compound & space group & case & theory & remark & result \\
\hline
V2S3 & P21/m & (10-1) surface & RPBE & - & adsorption energy of atomic oxygen at the GGA-RPBE level 0.30 eV; RPBE Ead(CO) -0.48 eV; relative adsorption energy Ead(O) − Ead(CO) at the RPBE level 0.78 eV \\
LiRhAl2 & Cmcm & (110) surface & RPBE & - & adsorption energy of atomic oxygen at the GGA-RPBE level -1.57 eV; RPBE Ead(H2O) -0.54 eV; relative adsorption energy Ead(O) − Ead(H2O) at the RPBE level -1.03 eV \\
intermetallic MoOsBe(011) surface & Ima2, #46 & - & RPBE & - & adsorption energy of atomic oxygen at the GGA-RPBE level -1.74 eV; adsorption energy of atomic nitrogen at the GGA-RPBE level -1.70 eV; RPBE adsorption energy of N relative to that of O 0.05 eV \\
CaNi35Zn22Ge6 (calcium nickel zinc germanide) & Cmmm, #65 & (001) facet & RPBE & - & adsorption energy of atomic oxygen at the GGA-RPBE level -0.18 eV; RPBE Ead(CO) -1.28 eV; relative adsorption energy Ead(O) − Ead(CO) at the RPBE level 1.10 eV \\
intermetallic Ni2CuZn(210) surface & Pmma, #51 & slab: large & RPBE & - & adsorption energy of atomic oxygen at the GGA-RPBE level 0.48 eV \\
IrPt3Si2 (iridium platinum silicide) & Pmn2_1, #31 & (010) facet & RPBE & - & adsorption energy of atomic oxygen at the GGA-RPBE level 0.73 eV \\
ScSe2 & P-3m1 & (0001) surface, slab: large & RPBE & - & adsorption energy of atomic oxygen at the GGA-RPBE level 1.08 eV \\
intermetallic Mn2Ga5(100) surface & P4/mbm, #127 & - & RPBE & - & adsorption energy of atomic oxygen at the GGA-RPBE level -0.14 eV \\
intermetallic TiFe40Zn7(001) surface & Cm, #8 & - & RPBE & - & adsorption energy of atomic oxygen at the GGA-RPBE level 0.46 eV; adsorption energy of atomic carbon at the GGA-RPBE level 2.99 eV; RPBE adsorption energy of C relative to that of O 2.54 eV \\
GaZr4P2Te4(001) surface & P2/m, #10 & slab: large & RPBE & - & adsorption energy of atomic oxygen at the GGA-RPBE level 1.70 eV \\
La2TbAu2As4 (lanthanum terbium gold arsenide) & C2/m, #12 & (001) facet & RPBE & - & adsorption energy of atomic oxygen at the GGA-RPBE level -0.46 eV; RPBE Ead(OH) 0.74 eV; relative adsorption energy Ead(O) − Ead(OH) at the RPBE level -1.20 eV \\
Pt4AlGe3 & Pm & (011) surface, slab: large & RPBE & - & adsorption energy of atomic oxygen at the GGA-RPBE level 0.45 eV; RPBE Ead(CO) -0.53 eV; relative adsorption energy Ead(O) − Ead(CO) at the RPBE level 0.98 eV \\
HoNi2B2 (holmium nickel boride) & C2/c, #15 & (11-1) facet & RPBE & - & adsorption energy of atomic oxygen at the GGA-RPBE level -1.31 eV; adsorption energy of atomic carbon at the GGA-RPBE level 1.84 eV; RPBE adsorption energy of C relative to that of O 3.15 eV \\
L12 yttrium trialuminide & Pm-3m, #221 & - & RPBE & −1.78 eV on another face & adsorption energy of atomic oxygen at the GGA-RPBE level -1.57 eV \\
Mn2Co3Pt7 & P-3m1 & (0001) surface, slab: large & RPBE & - & adsorption energy of atomic oxygen at the GGA-RPBE level 1.73 eV \\
La5Au2Bi3Sb2 (lanthanum gold bismuth antimonide) & P-3m1, #164 & (01-14) facet & RPBE & - & adsorption energy of atomic oxygen at the GGA-RPBE level -1.63 eV; RPBE Ead(CO) -0.64 eV; relative adsorption energy Ead(O) − Ead(CO) at the RPBE level -0.99 eV \\